Calculated properties

According to GGA-PBE, CaFe2S4 (I4_1/amd) (at 9 GPa) has a largest on-site spin moment of 0.956 Bohr magnetons.
At the GGA-PBEsol level, Nb4CN3 (P-3m1) shows a lattice constant a of 3.062 Å, a lattice parameter c of 10.64 Å, a crystallographic density D_x of 8.182 g cm⁻³ and a mean nearest-neighbour distance of 2.181 Å.
According to SevenNet-l3i5 (machine-learned potential), TiAl3N4 (Pm-3m) has a volume per atom of 8.9 Å^3/atom.
At the r²SCAN level, ordered Mg0.75Zn0.25Te (R-3m) (remark: doubtful: it includes the strain energy of another functional's geometry) shows a formation energy of -0.77 eV per atom.
At the LDA level, MnCoB2 (Pmn2_1) (+1.6% uniaxial strain along [100]) shows a density of electronic states g(E) within roughly 0.2 eV on either side of the Fermi level of 0.568 states/eV per atom, a near-E_F spin polarization of -44.27 % and a largest on-site spin moment of 1.574 Bohr magnetons.
According to SevenNet-l3i5 (machine-learned potential), AgCu5Sn2 (Amm2) has a Voigt–Reuss–Hill shear modulus of 19.36 GPa and an isotropic Young's modulus in the Voigt–Reuss–Hill (VRH) scheme of 54.70 GPa.
According to GGA-PBEsol, W3MoO12 (Cm) (+1.2% uniaxial strain along [100]) has a volume per atom of 14.0 Å^3/atom.
At the GGA-PBEsol level, CaZnSSe (P3m1) shows a volume per atom of 26.0 Å^3/atom.
At the GGA-PBE level, ordered Ga0.25Al0.75N (P-43m) (remark: doubtful: the result may have an error that comes from the set-up or the analysis) shows a conduction-band effective mass of 0.35 m_0.
According to GFN1-xTB (tight binding), ordered Si0.5Ge0.5 (P-6m2) (at 0.5 GPa) has a volume per atom of 22.9 Å^3/atom.
According to rev-vdW-DF2, Bi2SbGaTe6 (Cm) (-0.75% biaxial strain in the (100) plane) has a volume per atom of 32.4 Å^3/atom.
At the GGA-PBEsol level, ordered Sn0.5Ge0.5O2 (Cmmm) (remark: without LO-TO splitting) shows a highest phonon wavenumber at q = 0 (without LO–TO splitting) of 736 cm^-1.